{"compound": "MoW2N3", "space_group": "R32", "system": "Ta substituting for W, 12.5% Ta", "method": "DFT (PBE)", "density of states within about 0.4 eV of the Fermi level [states/eV per atom]": 0.537}
{"compound": "PtIrSi2", "space_group": "No. 31", "system": "(100) face, 3.5 Å film", "method": "vdW-DF-cx", "density of states within about 0.4 eV of the Fermi level [states/eV per atom]": 0.622}
{"compound": "Ba2CaOsO6", "space_group": "Fm-3m", "method": "DFT (LDA)", "remark": "doubtful", "density of states within about 0.4 eV of the Fermi level [states/eV per atom]": 0.537}
{"compound": "MoVS2Se2", "space_group": "No. 187", "system": "W(Mo) center, under +2.4% of biaxial strain in the (0001) plane (on the ordered crystal's own axes), 1 in 4", "method": "PBE+D3(BJ)", "density of states within about 0.4 eV of the Fermi level [states/eV per atom]": 0.234, "spin polarisation near the Fermi level [%]": -15.47, "net spin moment of the cell [μB]": 3.608, "largest spin moment on one atom [μB]": 0.846}
{"compound": "CuAl2", "space_group": "No. 164", "method": "DFT (PBE)", "density of states within about 0.4 eV of the Fermi level [states/eV per atom]": 0.265}
{"compound": "Zr3Hf2CN4", "space_group": "No. 8", "method": "LAK", "density of states within about 0.4 eV of the Fermi level [states/eV per atom]": 0.280}
{"compound": "ordered AuZn0.75Cd0.25", "space_group": "No. 166", "method": "AM05", "density of states within about 0.4 eV of the Fermi level [states/eV per atom]": 0.284, "highest zone-centre vibration of the computed cell [cm⁻¹]": 224.9, "energy of mixing from AuCd and AuZn in the R-3m structure [meV/atom]": 22.47}
{"compound": "delta-SnAu", "method": "TPSS", "remark": "doubtful", "density of states within about 0.4 eV of the Fermi level [states/eV per atom]": 0.329}
{"compound": "Zr2HfCN2", "space_group": "No. 156", "system": "neutral V(Hf) center, 24-atom cell", "method": "DFT (PBEsol)", "density of states within about 0.4 eV of the Fermi level [states/eV per atom]": 0.192}
{"compound": "WTaS4", "space_group": "P-3m1", "system": "neutral Ta vacancy, 48-atom cell", "method": "optB88-vdW", "density of states within about 0.4 eV of the Fermi level [states/eV per atom]": 0.294}
{"compound": "ordered W0.5Mo0.5Si2", "space_group": "No. 2", "method": "DFT (PBEsol)", "density of states within about 0.4 eV of the Fermi level [states/eV per atom]": 0.124}
{"compound": "PtCuAl2", "space_group": "P4mm", "system": "Ni substituting for Pt, 1 in 8", "method": "DFT (PBEsol)", "density of states within about 0.4 eV of the Fermi level [states/eV per atom]": 0.334}
{"compound": "Hf3SSe2Te3", "space_group": "P3m1", "method": "r²SCAN+D3(BJ)", "density of states within about 0.4 eV of the Fermi level [states/eV per atom]": 0.165}
{"compound": "TaMoS4", "space_group": "No. 187", "system": "neutral H(i) center, 24-atom cell", "method": "PBE+D3(BJ)", "density of states within about 0.4 eV of the Fermi level [states/eV per atom]": 0.219}
{"compound": "ordered ZrS1.5Te0.5", "space_group": "No. 156", "system": "Sb(S) center (site 1 of 3), under +3% of biaxial strain in the (0001) plane (on the ordered crystal's own axes), 1 in 12", "method": "DFT (r2SCAN)", "remark": "doubtful: the average over energy may be far from the value at the Fermi level itself, and can even change the other way", "density of states within about 0.4 eV of the Fermi level [states/eV per atom]": 0.296}
{"compound": "Ti3NbC2Si2", "space_group": "No. 25", "method": "DFT (PBEsol)", "density of states within about 0.4 eV of the Fermi level [states/eV per atom]": 0.648}